First-principles data

According to PBEsol on HSE06 geometries, Mo on Si's site in 4H-SiC (P63mc) (4H polytype, charge -1, spin 3/2, on the quasi-cubic site of Si, about Cs symmetry, nucleus: C with 3 Si at 1.85 Å and 1 Mo at 2.09 Å, 2.09 Å from the atom with the most spin) has an A<sub>iso</sub>(¹³C) of -9.01 MHz, a dipolar part of the ¹³C hyperfine interaction, (A∥ − A<sub>iso</sub>)/2 of 0.51 MHz and a net spin within the atom's Voronoi cell of 0.074 electrons.

According to PBEsol on HSE06 geometries, the S<sub>C</sub>–B<sub>C</sub> complex in cubic diamond (carbon) (charge 0, spin 1/2, about Cs symmetry, nucleus: C with 3 C at 1.51 to 1.54 Å and 1 S at 1.76 Å, 1.76 Å from the atom with the most spin) has an A<sub>iso</sub>(¹³C) of 108 MHz, a dipolar part of the ¹³C hyperfine interaction, (A∥ − A<sub>iso</sub>)/2 of 5.29 MHz and a net spin within the atom's Voronoi cell of 0.053 electrons.